DFT results

When zinc-blende InP (F-43m) (+5.4% shear strain between [001] and [110]) is calculated with HSEsol, the computed band gap is 1.22 eV. Experimentally, unstrained InP (sphalerite, F-43m) has a band gap of 1.35 eV (at Γ). When B2 V1 (R-3m) (-0.8% [0001] uniaxial strain) is calculated with HSE06 hybrid DFT, the computed band gap is 0.00 eV. Measurements on unstrained B2 V1 (P6/mmm) find a band gap of 0 eV (a metal, no gap).